hexagonal Laves phase FeBe2 by r²SCAN -> enthalpy of formation -0.23 eV/atom
ScZr3O [Pm-3m] by r²SCAN -> enthalpy of formation -1.15 eV/atom